First-principles data

Formula; Space group; Theory; Bulk modulus B_0 [GPa]
Hf2Zr2Pt3Au; I4mm; r2SCAN; 135
MgSc3In2; P4/mmm; PBEsol; 66
MgIn2S2Te2; C2; PET-OMat-S (machine-learned potential); 20
NbMo5; C2/m; PET-OMAD-S (machine-learned potential); 242